Simulation summary

At the r2SCAN+rVV10 level, the HfN/Ga0.67Sc0.33N/HfN stack in short circuit ((0001)-oriented wurtzite film, Hf-terminated (111) electrodes) (8 cation planes thick, ordered alloy with zigzag chains of the rarer cation, rock-salt HfN strained to fit the film, single domain, at the interface that the polarization points away from) (remark: not checked against measurements; an interface reacted) shows an areal density of Sc(film)–Hf(electrode) contacts of 14.1 per nm², a min. contact length (film Sc to electrode Hf) of 3.12 Å and an average Sc(film)–Hf(electrode) contact distance of 3.47 Å.